Relaxed structures from a DFT study of a Si vacancy near the interface of Al2O3 on Si(001)

They can include metastable forms and reference structures, such as a clean host or a free molecule. Learned potentials proposed many of the starting structures, and made any amorphous part.

A periodic cell (Al54H4O93Si103), relaxed in r2SCAN:
254
Lattice="10.8885 0 0 0 10.8885 0 0.0498 0.3116 31.9149" pbc="T T T"
O 3.994 7.093 0.062
Si 0.286 5.346 0.447
Si 8.392 2.569 0.482
Si 5.1 5.953 0.49
Si 6.022 10.476 0.484
Si 10.716 0.423 0.648
Si 2.644 3.254 0.591
Si 7.786 8.842 0.556
Si 3.045 8.278 0.697
Si 9.557 4.234 1.746
Si 6.882 7.003 1.686
Si 6.901 1.401 1.848
Si 1.388 6.968 1.807
Si 1.425 1.65 1.874
Si 9.519 9.683 1.888
Si 4.141 4.398 1.973
Si 4.357 9.663 1.987
Si 2.87 0.202 3.196
Si 5.694 3.029 3.175
Si 10.77 8.147 3.198
Si 8.233 0.157 3.332
Si 10.857 2.955 3.284
Si 2.725 5.676 3.308
Si 5.649 8.218 3.348
Si 1.378 9.638 4.489
Si 4.242 1.623 4.555
Si 1.388 4.268 4.634
Si 7.175 4.534 4.6
Si 9.279 6.668 4.611
Si 9.592 1.536 4.656
Si 4.156 6.969 4.653
Si 6.915 9.652 4.693
Si 0.091 0.13 5.925
Si 2.802 2.891 5.937
Si 2.769 8.363 5.933
Si 5.514 0.187 5.956
Si 8.252 2.94 5.985
Si 5.552 5.608 5.965
Si 10.89 5.593 5.985
Si 8.233 8.256 6.022
Si 1.443 1.501 7.301
Si 6.874 1.549 7.323
Si 4.168 4.239 7.299
Si 1.408 6.988 7.298
Si 4.128 9.71 7.312
Si 9.629 9.666 7.307
Si 9.606 4.231 7.395
Si 6.84 6.963 7.393
Si 2.796 5.608 8.644
Si 2.775 0.153 8.693
Si 8.255 0.154 8.656
Si 0.08 2.844 8.703
Si 5.501 2.896 8.684
Si 8.227 5.599 8.725
Si 0.077 8.336 8.692
Si 5.476 8.345 8.705
Si 4.143 1.52 10.024
Si 1.442 4.24 10.019
Si 9.592 6.994 10.046
Si 6.885 9.694 10.032
Si 9.592 1.495 10.079
Si 6.865 4.234 10.067
Si 4.134 6.953 10.059
Si 1.414 9.683 10.079
Si 5.539 0.191 11.365
Si 2.774 2.857 11.382
Si 8.193 2.853 11.432
Si 0.067 5.616 11.359
Si 5.544 5.618 11.432
Si 2.768 8.299 11.42
Si 8.229 8.331 11.428
Si 0.044 0.135 11.47
Si 4.184 4.18 12.698
Si 9.557 4.29 12.695
Si 4.197 9.692 12.668
Si 1.419 1.524 12.797
Si 6.844 1.489 12.842
Si 1.394 6.934 12.781
Si 6.915 6.972 12.842
Si 9.535 9.683 12.852
Si 2.834 5.517 14.007
Si 10.852 2.937 14.051
Si 5.539 8.422 14.1
Si 2.867 10.998 14.058
Si 5.465 2.864 14.181
Si 8.281 5.568 14.217
Si 10.888 8.273 14.166
Si 8.157 0.143 14.278
Si 4.163 6.968 15.258
Si 1.449 4.187 15.357
Si 1.451 9.674 15.363
Si 9.504 1.653 15.519
Si 6.848 4.19 15.55
Si 4.102 1.476 15.572
Si 9.601 6.941 15.675
Si 6.767 9.683 15.723
Si 0.463 0.597 16.411
Si 2.153 2.284 16.581
Si 2.685 8.135 16.615
Si 0.523 5.803 16.743
Si 5.695 5.896 16.651
Si 7.976 8.094 17.023
Si 5.587 0.43 17.115
Si 7.968 2.711 17.065
O 1.575 7.017 17.136
O 6.855 6.901 17.285
O 6.963 1.377 17.521
H 0.138 0.305 17.835
H 4.902 5.346 17.767
O 3.607 8.703 17.799
O 2.166 2.354 18.241
O 0.436 5.032 18.179
O 8.53 8.745 18.382
O 8.329 3.318 18.492
O 5.181 0.372 18.75
Al 1.598 0.843 19.288
Al 0.999 3.623 19.267
O 1.491 10.018 19.268
Al 7.013 0.858 19.437
Al 3.74 8.236 19.459
O 8.772 0.579 19.608
O 5.437 7.581 19.613
O 0.322 2.028 19.698
O 2.439 4.647 19.652
O 5.355 4.694 19.83
Al 1.139 6.041 19.76
O 7.916 5.565 19.881
Al 8.645 9.59 19.939
O 2.245 7.458 19.991
Al 6.251 6.111 20.066
O 10.685 7.211 20.088
Al 7.682 3.735 20.18
O 6.589 2.286 20.324
O 6.909 10.12 20.311
Al 0.855 8.772 20.353
Al 4.407 11.086 20.445
O 2.861 1.039 20.527
O 0.147 4.706 20.525
Al 3.866 4.406 20.608
Al 9.822 1.545 20.653
Al 9.152 6.551 20.729
O 4.277 9.382 20.698
O 10.171 9.616 20.803
Al 6.018 8.683 20.974
O 8.099 8.056 21.086
O 9.09 3.08 21.202
O 4.111 3.002 21.653
O 6.124 6.585 21.806
O 5.254 0.704 21.92
Al 2.707 1.953 22.047
O 3.416 5.487 22.029
O 10.588 0.887 22.073
Al 5.845 2.484 22.089
O 6.942 4.028 22.067
O 1.371 9.188 22.116
Al 10.51 4.35 22.168
O 1.471 3.221 22.263
O 9.103 5.629 22.272
Al 10.617 9.987 22.526
O 6.213 9.107 22.735
Al 4.675 6.434 22.775
O 7.384 1.638 22.918
Al 8.203 8.394 22.887
Al 6.682 10.903 22.901
Al 8.336 3.094 23.002
Al 2.19 4.649 23.011
Al 7.234 5.538 23.123
O 0.733 5.6 23.059
O 9.994 8.268 23.184
O 8.355 10.171 23.232
O 2.078 0.954 23.333
O 3.986 7.924 23.263
Al 2.431 8.723 23.401
O 10.079 3.11 23.503
Al 0.33 1.681 23.621
O 5.336 2.731 23.981
O 5.495 5.533 24.007
Al 10.898 6.959 23.961
O 7.645 7.121 23.981
O 7.957 4.316 24.344
Al 4.978 9.167 24.259
O 10.7 10.788 24.27
O 2.99 4.029 24.425
O 5.783 10.799 24.507
O 1.469 7.818 24.587
O 3.228 9.79 24.612
Al 4.744 4.182 24.748
Al 9.08 10.455 24.841
Al 2.193 0.404 25.072
Al 5.111 1.401 25.075
O 1.01 1.964 25.386
O 10.238 6.136 25.366
O 3.473 1.517 25.613
Al 8.852 5.07 25.621
Al 7.352 7.666 25.665
O 5.652 8.259 25.652
O 8.517 9.027 25.707
Al 2.285 3.109 25.891
O 8.529 0.592 26.189
Al 1.951 8.357 26.239
O 1.467 10.152 26.418
O 4.489 4.381 26.52
O 1.798 4.893 26.466
O 7.696 6.093 26.476
O 5.863 2.01 26.575
O 3.41 7.37 26.833
O 9.863 4.265 26.877
Al 0.288 5.687 26.927
Al 3.272 5.609 27.14
Al 7.343 1.368 27.189
O 0.73 7.478 27.189
Al 5.121 8.082 27.428
Al 8.207 9.747 27.368
O 2.818 2.808 27.631
Al 4.685 2.849 27.671
O 7.206 8.295 27.672
Al 0.423 10.862 27.688
O 9.938 9.729 27.945
Al 9.691 2.982 28.014
O 7.978 2.647 28.174
Al 7.566 6.606 28.195
O 7.04 10.887 28.233
O 10.598 1.501 28.336
O 5.636 6.55 28.316
O 4.653 9.412 28.397
Al 10.616 8.134 28.493
O 9.353 6.953 28.611
O 4.432 1.35 28.828
O 0.515 5.322 28.769
Al 2.693 1.604 28.892
O 5.581 3.765 28.947
O 1.797 10.98 28.895
O 3.253 5.247 28.974
Al 5.427 10.752 29.116
O 7.936 5.21 29.298
Al 4.981 5.373 29.418
Al 7.254 3.62 29.501
Al 9.752 5.446 29.605
O 9.948 3.526 29.701
Al 1.772 4.501 29.661
O 0.631 8.57 29.849
O 1.645 2.692 29.921
Al 10.853 2.022 30.137
Al 1.449 9.95 30.319
O 5.703 10.916 30.843
O 0.412 0.396 31.011
O 5.51 5.519 31.036
O 7.524 3.117 31.113
O 10.305 6.077 31.132
H 8.264 8.834 31.077
H 3.545 2.935 31.465
O 2.627 9.655 31.506
O 1.675 4.701 31.592
O 9.763 1.917 31.831

A periodic cell (Al54H4O93Si103, charge -2), relaxed in r2SCAN:
254
Lattice="10.8885 0 0 0 10.8885 0 0.0498 0.3116 31.9149" pbc="T T T"
O 4.195 7.113 0.173
Si 8.437 2.56 0.509
Si 0.196 5.324 0.541
Si 6.038 10.477 0.506
Si 2.656 3.276 0.627
Si 5.293 5.955 0.606
Si 7.771 8.838 0.603
Si 10.757 0.428 0.669
Si 3.131 8.249 0.709
Si 6.903 1.393 1.846
Si 9.444 4.227 1.836
Si 1.409 6.977 1.79
Si 1.453 1.645 1.9
Si 7.121 6.998 1.895
Si 9.54 9.71 1.876
Si 4.183 4.392 1.994
Si 4.362 9.694 2.01
Si 2.869 0.207 3.202
Si 10.852 2.933 3.242
Si 5.658 2.957 3.205
Si 10.829 8.225 3.187
Si 8.235 0.158 3.33
Si 2.735 5.681 3.299
Si 5.656 8.249 3.339
Si 7.186 4.423 4.436
Si 9.195 6.814 4.369
Si 1.399 9.659 4.468
Si 4.194 1.621 4.55
Si 1.344 4.292 4.597
Si 4.178 6.966 4.642
Si 9.591 1.538 4.652
Si 6.889 9.686 4.703
Si 10.774 5.659 5.834
Si 0.091 0.132 5.908
Si 2.766 2.922 5.916
Si 8.182 2.909 5.944
Si 5.594 5.54 5.869
Si 2.76 8.348 5.911
Si 5.478 0.204 5.955
Si 8.255 8.291 5.969
Si 1.348 6.968 7.225
Si 1.426 1.518 7.28
Si 6.86 1.535 7.324
Si 4.162 4.269 7.256
Si 9.564 4.252 7.296
Si 6.845 6.95 7.302
Si 4.108 9.702 7.296
Si 9.611 9.687 7.291
Si 0.043 2.877 8.643
Si 2.76 5.615 8.594
Si 5.479 8.323 8.65
Si 2.759 0.16 8.67
Si 8.238 0.152 8.654
Si 5.477 2.906 8.653
Si 8.212 5.604 8.67
Si 0.062 8.335 8.653
Si 4.13 1.526 10.001
Si 9.572 1.521 10.047
Si 1.418 4.247 9.982
Si 6.849 4.246 10.03
Si 4.114 6.954 10.013
Si 9.576 6.992 10.01
Si 1.395 9.686 10.049
Si 6.872 9.674 10.008
Si 5.528 0.188 11.336
Si 0.051 5.621 11.333
Si 0.028 0.149 11.438
Si 2.752 2.864 11.353
Si 8.176 2.869 11.408
Si 5.525 5.625 11.399
Si 2.759 8.306 11.388
Si 8.217 8.323 11.408
Si 4.186 9.696 12.648
Si 4.168 4.186 12.672
Si 9.543 4.299 12.68
Si 1.406 1.528 12.776
Si 6.833 1.492 12.815
Si 1.383 6.94 12.754
Si 6.901 6.969 12.823
Si 9.523 9.687 12.826
Si 10.84 2.944 14.035
Si 2.823 5.525 13.988
Si 2.858 11.002 14.041
Si 10.881 8.281 14.146
Si 5.529 8.425 14.082
Si 5.454 2.868 14.157
Si 8.27 5.572 14.207
Si 8.148 0.151 14.258
Si 4.156 6.971 15.248
Si 1.441 4.193 15.344
Si 1.446 9.675 15.352
Si 9.498 1.657 15.511
Si 6.838 4.191 15.539
Si 4.099 1.479 15.557
Si 9.596 6.945 15.666
Si 6.763 9.685 15.708
Si 0.465 0.604 16.398
Si 2.151 2.29 16.566
Si 5.69 5.901 16.641
Si 2.68 8.136 16.606
Si 0.519 5.806 16.738
Si 7.972 8.099 17.017
Si 5.584 0.43 17.102
Si 7.961 2.716 17.054
O 1.573 7.018 17.144
O 6.848 6.907 17.288
O 6.96 1.377 17.525
H 0.156 0.321 17.831
H 4.899 5.36 17.764
O 3.594 8.703 17.803
O 2.16 2.358 18.234
O 0.438 5.038 18.186
O 8.519 8.743 18.389
O 8.311 3.32 18.491
O 5.18 0.374 18.747
Al 1.595 0.844 19.277
Al 1.012 3.62 19.256
O 1.486 10.018 19.288
Al 7.01 0.864 19.426
Al 3.73 8.242 19.459
O 8.77 0.58 19.613
O 2.451 4.646 19.649
O 5.427 7.583 19.624
O 0.324 2.032 19.701
O 5.363 4.689 19.844
Al 1.137 6.037 19.756
O 7.912 5.57 19.886
Al 8.638 9.594 19.941
O 2.24 7.456 20.001
Al 6.248 6.115 20.07
O 10.681 7.204 20.097
Al 7.67 3.737 20.175
O 6.584 2.283 20.33
O 6.903 10.125 20.314
Al 4.413 0.203 20.439
Al 0.85 8.769 20.365
O 2.865 1.046 20.516
O 0.172 4.693 20.537
Al 3.869 4.404 20.615
Al 9.82 1.554 20.651
Al 9.14 6.564 20.735
O 4.273 9.389 20.698
O 10.162 9.609 20.813
Al 6.012 8.689 20.981
O 8.091 8.061 21.098
O 9.081 3.086 21.196
O 4.113 3.001 21.661
O 6.119 6.583 21.812
O 5.247 0.706 21.927
O 3.413 5.48 22.038
O 10.587 0.89 22.069
Al 2.721 1.935 22.052
Al 5.845 2.485 22.101
O 6.94 4.03 22.077
O 1.365 9.181 22.127
Al 10.501 4.363 22.171
O 1.479 3.197 22.299
O 9.101 5.633 22.271
Al 10.612 9.991 22.535
O 6.209 9.11 22.741
Al 4.671 6.431 22.784
O 7.382 1.639 22.919
Al 8.203 8.396 22.904
Al 6.678 10.903 22.911
Al 8.334 3.096 23.005
Al 2.191 4.638 23.028
Al 7.231 5.539 23.139
O 0.734 5.594 23.07
O 9.994 8.261 23.196
O 8.358 10.175 23.233
O 2.083 0.924 23.323
O 3.983 7.924 23.263
Al 2.428 8.723 23.413
O 10.076 3.114 23.492
Al 0.35 1.698 23.604
O 5.344 2.737 23.996
O 5.497 5.532 24.013
Al 10.901 6.955 23.983
O 7.64 7.123 23.992
Al 4.974 9.167 24.274
O 10.702 10.793 24.266
O 3.003 4.039 24.442
O 7.965 4.319 24.351
O 5.781 10.801 24.514
O 1.472 7.815 24.599
O 3.227 9.784 24.622
Al 4.753 4.188 24.777
Al 9.081 10.473 24.849
Al 2.184 0.401 25.079
Al 5.115 1.405 25.094
O 1.021 1.981 25.36
O 10.242 6.122 25.38
O 3.471 1.508 25.596
Al 8.859 5.056 25.646
Al 7.349 7.664 25.687
O 5.642 8.246 25.657
O 8.499 9.043 25.7
Al 2.297 3.109 25.905
O 8.521 0.624 26.169
Al 1.95 8.351 26.262
O 1.461 10.15 26.43
O 4.509 4.398 26.543
O 1.814 4.893 26.491
O 7.695 6.082 26.486
O 5.865 2.023 26.587
O 9.878 4.245 26.887
O 3.407 7.364 26.863
Al 0.298 5.674 26.96
Al 7.349 1.377 27.201
Al 3.283 5.601 27.202
O 0.718 7.473 27.187
Al 5.121 8.078 27.449
Al 8.199 9.743 27.376
O 2.852 2.801 27.62
Al 4.709 2.87 27.71
O 7.206 8.28 27.657
Al 0.44 10.84 27.746
O 9.925 9.723 27.927
Al 9.701 2.972 28.046
O 7.981 2.652 28.188
Al 7.566 6.594 28.216
O 7.044 10.883 28.225
O 10.601 1.483 28.362
O 5.634 6.553 28.354
O 4.667 9.434 28.378
Al 10.606 8.134 28.494
O 9.35 6.952 28.621
O 4.454 1.368 28.845
O 0.53 5.344 28.792
Al 2.711 1.627 28.913
O 1.841 10.99 28.9
O 5.591 3.789 28.985
O 3.267 5.249 29.032
Al 5.434 10.758 29.145
O 7.953 5.199 29.298
Al 7.264 3.619 29.54
Al 5 5.396 29.51
Al 9.761 5.446 29.64
O 9.975 3.534 29.707
Al 1.763 4.534 29.75
O 0.648 8.626 29.801
O 1.651 2.712 29.906
Al 10.871 2.025 30.182
Al 1.516 9.952 30.339
O 5.721 10.917 30.85
O 0.503 0.397 31.038
O 7.569 3.09 31.121
O 5.626 5.551 31.093
H 8.238 8.814 31.117
O 10.306 6.075 31.157
O 2.747 9.545 31.421
H 3.531 2.959 31.471
O 1.657 4.695 31.628
O 9.799 1.891 31.797

A periodic cell (Al54H4O93Si103, charge -1, net moment 1 μB), relaxed in r2SCAN:
254
Lattice="10.8885 0 0 0 10.8885 0 0.0498 0.3116 31.9149" pbc="T T T"
O 4.006 7.083 0.051
Si 8.386 2.553 0.512
Si 0.287 5.356 0.474
Si 5.117 5.957 0.516
Si 6.036 10.453 0.494
Si 2.639 3.254 0.605
Si 7.778 8.803 0.6
Si 10.712 0.417 0.66
Si 3.064 8.272 0.69
Si 9.649 4.142 1.772
Si 1.404 6.988 1.81
Si 6.851 6.998 1.764
Si 6.88 1.378 1.852
Si 1.437 1.628 1.882
Si 9.527 9.68 1.892
Si 4.136 4.386 1.977
Si 4.353 9.67 1.991
Si 2.869 0.196 3.192
Si 5.621 2.954 3.183
Si 10.844 8.218 3.214
Si 8.232 0.15 3.331
Si 0.019 2.903 3.316
Si 2.727 5.678 3.306
Si 5.614 8.244 3.362
Si 7.082 4.437 4.465
Si 9.383 6.772 4.504
Si 1.408 9.668 4.485
Si 4.21 1.59 4.552
Si 1.397 4.278 4.647
Si 9.582 1.525 4.668
Si 4.149 6.966 4.664
Si 6.919 9.649 4.701
Si 0.093 0.129 5.929
Si 2.804 2.892 5.941
Si 8.204 2.948 5.936
Si 5.562 5.564 5.914
Si 10.888 5.64 5.947
Si 2.767 8.363 5.937
Si 5.514 0.183 5.957
Si 8.282 8.257 5.984
Si 1.438 1.508 7.299
Si 6.882 1.549 7.316
Si 4.174 4.249 7.291
Si 9.588 4.247 7.331
Si 6.86 6.947 7.328
Si 1.412 6.981 7.299
Si 4.133 9.704 7.311
Si 9.624 9.669 7.308
Si 2.802 5.609 8.643
Si 2.776 0.154 8.685
Si 8.257 0.158 8.655
Si 0.06 2.865 8.669
Si 5.503 2.896 8.673
Si 8.228 5.6 8.694
Si 0.078 8.336 8.684
Si 5.497 8.326 8.67
Si 4.145 1.523 10.015
Si 1.433 4.243 10.003
Si 4.15 6.952 10.046
Si 9.589 6.99 10.03
Si 6.888 9.684 10.016
Si 9.591 1.509 10.065
Si 6.869 4.238 10.051
Si 1.415 9.684 10.071
Si 0.065 5.618 11.349
Si 5.541 0.186 11.35
Si 2.768 2.86 11.368
Si 8.195 2.861 11.423
Si 5.551 5.619 11.423
Si 2.777 8.302 11.406
Si 8.23 8.328 11.418
Si 0.046 0.144 11.457
Si 4.184 4.183 12.686
Si 9.558 4.295 12.692
Si 4.2 9.694 12.662
Si 1.421 1.527 12.79
Si 6.846 1.489 12.828
Si 1.398 6.937 12.768
Si 6.92 6.971 12.838
Si 9.537 9.685 12.839
Si 10.853 2.941 14.045
Si 2.837 5.522 13.998
Si 5.542 8.423 14.093
Si 2.871 11 14.052
Si 5.467 2.865 14.169
Si 8.286 5.571 14.217
Si 10.892 8.278 14.155
Si 8.16 0.146 14.269
Si 4.166 6.97 15.255
Si 1.452 4.192 15.351
Si 1.455 9.675 15.358
Si 9.508 1.655 15.516
Si 6.85 4.191 15.545
Si 4.106 1.479 15.566
Si 9.607 6.946 15.672
Si 6.771 9.685 15.716
Si 0.472 0.602 16.404
Si 2.158 2.29 16.575
Si 5.699 5.898 16.647
Si 2.688 8.136 16.611
Si 0.527 5.808 16.74
Si 7.979 8.097 17.02
Si 5.59 0.431 17.108
Si 7.97 2.713 17.061
O 1.582 7.018 17.144
O 6.858 6.905 17.288
O 6.965 1.378 17.525
H 0.154 0.315 17.833
H 4.908 5.353 17.768
O 3.603 8.706 17.803
O 2.163 2.36 18.239
O 0.438 5.037 18.181
O 8.527 8.745 18.387
O 8.326 3.317 18.494
O 5.184 0.374 18.749
Al 1.595 0.845 19.279
Al 1.002 3.624 19.261
O 1.488 10.02 19.28
Al 7.012 0.862 19.431
Al 3.734 8.239 19.46
O 8.772 0.58 19.611
O 5.431 7.581 19.623
O 0.323 2.031 19.702
O 2.44 4.648 19.656
O 5.355 4.692 19.839
Al 1.136 6.042 19.755
O 7.914 5.565 19.886
Al 8.642 9.592 19.94
O 2.242 7.459 19.999
Al 6.249 6.112 20.071
O 10.682 7.211 20.093
Al 7.68 3.735 20.178
O 6.588 2.286 20.328
O 6.908 10.123 20.316
Al 4.408 0.203 20.44
Al 0.852 8.772 20.36
O 2.861 1.044 20.522
O 0.15 4.705 20.527
Al 3.865 4.406 20.613
Al 9.821 1.548 20.653
Al 9.148 6.554 20.733
O 4.275 9.387 20.697
O 10.165 9.614 20.81
Al 6.014 8.689 20.976
O 8.095 8.056 21.092
O 9.088 3.082 21.203
O 4.108 3.002 21.659
O 6.123 6.58 21.813
O 5.251 0.706 21.922
Al 2.705 1.949 22.046
O 3.414 5.485 22.035
O 10.584 0.888 22.074
Al 5.844 2.485 22.094
O 6.941 4.027 22.074
O 1.365 9.186 22.124
Al 10.507 4.352 22.168
O 1.469 3.218 22.271
O 9.102 5.63 22.275
Al 10.611 9.988 22.532
O 6.208 9.108 22.737
Al 4.673 6.433 22.781
O 7.382 1.638 22.921
Al 8.2 8.393 22.894
Al 6.678 10.903 22.903
Al 8.334 3.095 23.006
Al 2.188 4.647 23.018
Al 7.231 5.538 23.13
O 0.731 5.599 23.065
O 9.991 8.265 23.191
O 8.353 10.171 23.232
O 2.074 0.949 23.331
O 3.982 7.923 23.264
Al 2.427 8.722 23.407
O 10.076 3.111 23.503
Al 0.331 1.684 23.62
O 5.338 2.733 23.988
O 5.492 5.532 24.014
Al 10.895 6.956 23.971
O 7.641 7.122 23.988
O 7.958 4.317 24.349
Al 4.974 9.168 24.263
O 10.693 10.791 24.271
O 2.99 4.032 24.432
O 5.781 10.8 24.509
O 1.466 7.818 24.594
O 3.226 9.791 24.612
Al 4.742 4.183 24.759
Al 9.072 10.465 24.845
Al 2.189 0.404 25.075
Al 5.112 1.402 25.083
O 1.011 1.967 25.381
O 10.237 6.131 25.374
O 3.471 1.514 25.606
Al 8.85 5.066 25.633
Al 7.347 7.666 25.676
O 5.644 8.254 25.653
O 8.504 9.036 25.706
Al 2.287 3.107 25.899
O 8.522 0.608 26.183
Al 1.943 8.355 26.251
O 1.461 10.152 26.421
O 4.489 4.384 26.529
O 1.796 4.891 26.478
O 7.692 6.09 26.482
O 5.86 2.013 26.583
O 3.402 7.367 26.842
O 9.861 4.258 26.884
Al 0.285 5.682 26.945
Al 7.341 1.373 27.2
Al 3.27 5.605 27.161
O 0.719 7.476 27.192
Al 5.114 8.08 27.433
Al 8.2 9.746 27.374
O 2.826 2.8 27.629
Al 4.689 2.853 27.69
O 7.201 8.289 27.666
Al 0.422 10.861 27.705
O 9.93 9.729 27.939
Al 9.685 2.983 28.034
O 7.97 2.649 28.192
Al 7.561 6.602 28.205
O 7.037 10.884 28.231
O 10.588 1.498 28.348
O 5.628 6.55 28.325
O 4.652 9.422 28.384
Al 10.607 8.136 28.498
O 9.346 6.956 28.622
O 4.435 1.354 28.841
O 0.512 5.332 28.782
Al 2.693 1.611 28.906
O 1.802 10.985 28.897
O 5.579 3.774 28.962
O 3.25 5.246 28.989
Al 5.426 10.75 29.131
O 7.936 5.209 29.3
Al 4.978 5.382 29.448
Al 7.249 3.625 29.526
Al 9.748 5.451 29.629
O 9.95 3.532 29.711
Al 1.763 4.514 29.694
O 0.63 8.587 29.839
O 1.637 2.701 29.915
Al 10.847 2.025 30.16
Al 1.456 9.957 30.329
O 5.72 10.9 30.845
O 0.424 0.4 31.019
O 7.535 3.134 31.134
O 5.538 5.528 31.051
H 8.253 8.773 31.122
O 10.298 6.075 31.156
H 3.53 2.942 31.464
O 2.657 9.64 31.48
O 1.67 4.706 31.597
O 9.758 1.907 31.827
